Simulation summary

Si-site C near the boundary between SiO$_2$ and polar-face 4H-SiC, 0.9 Å into the amorphous SiO2 from interface 2, the C face, (000-1), of 4H-SiC against SiO2, at a site bonded to 1 C + 3 O / HSE06 (remark: one site in one model; one charge is only metastable; this method missed its lab check) / transition level above valence band of amorphous SiO2 (0/-2): 6.78 eV / transition level below conduction band of amorphous SiO2 (0/-2): 0.69 eV / transition level above valence band of 4H-SiC (-1/-2): 3.84 eV / transition level below conduction band of 4H-SiC (-1/-2): -0.71 eV / transition level above valence band of amorphous SiO2 (-1/-2): 6.15 eV / transition level below conduction band of amorphous SiO2 (-1/-2): 1.32 eV